Calculated properties

an intermediate of the gas-phase ligand exchange NbH3Cp2 + AlH3 → NbH4Cp + AlH2Cp (singlet, with both the old and the new bonds) was studied in ωB97X-D3(BJ), where its Al–C separation for the bond created by the reaction equals 2.25 Å and its Al-C MBO (bond formed on reaction) equals 1.76. the product complex of the gas-phase ligand exchange AlH(CH3)2 + Al(N(CH3)2)3 → AlH(N(CH3)2)(CH3) + Al(N(CH3)2)2(CH3) (spin multiplicity 1) was studied in ωB97X-D3(BJ), where its Al–C separation for the bond created by the reaction equals 1.96 Å and its Al-C MBO (bond formed on reaction) equals 1.19. Within ωB97X-D3(BJ), the reactant complex of the gas-phase ligand exchange Sc(Me-amd)Cp2 + AlCl3 → Sc(Me-amd)CpCl + AlCpCl2 (singlet; Me-amd: N,N'-dimethylacetamidinate) is found to have an Al–C separation for the bond created by the reaction of 4.01 Å and an Al-C MBO (bond formed on reaction) of 0.00. the reactant complex of the gas-phase protolysis Al(CH3)2Cl + (CH3)3CNH2 → Al((CH3)3CNH)(CH3)Cl + CH4 (singlet) was studied in ωB97X-D3(BJ), where its d(Al–C) for the bond broken by the reaction equals 1.96 Å, its MBO of the Al–C bond that breaks in the reaction equals 1.07, its d(H–N) for the bond broken by the reaction equals 1.02 Å, its MBO of the H–N bond that breaks in the reaction equals 0.94, its Al–N separation for the bond created by the reaction equals 2.05 Å and its Al-N MBO (bond formed on reaction) equals 0.53. Within ωB97X-D3(BJ), the product complex of the gas-phase ligand exchange Al(CH3)2Cl + SiF4 → Al(CH3)ClF + SiF3CH3 (singlet) is found to have a d(Al–C) for the bond broken by the reaction of 3.68 Å, a MBO of the Al–C bond that breaks in the reaction of 0.00, a d(Si–F) for the bond broken by the reaction of 3.04 Å, a MBO of the Si–F bond that breaks in the reaction of 0.04, an Al–F separation for the bond created by the reaction of 1.68 Å and an Al-F MBO (bond formed on reaction) of 0.99. Within ωB97X-D3(BJ), an intermediate of the gas-phase ligand exchange MoCp2Cl2 + AlH3 → MoHCpCl2 + AlH2Cp (singlet spin state, old bonds retained alongside the new) is found to have an Al–C separation for the bond created by the reaction of 2.13 Å and an Al-C MBO (bond formed on reaction) of 0.80. the transition state of the gas-phase ligand exchange Ni(EtCp)2 + Al(CH3)3 → Ni(EtCp)(CH3) + Al(EtCp)(CH3)2 (triplet path, step 1 of 2) was studied in ωB97X-D3(BJ), where its Al–C separation for the bond created by the reaction equals 2.45 Å and its Al-C MBO (bond formed on reaction) equals 0.34.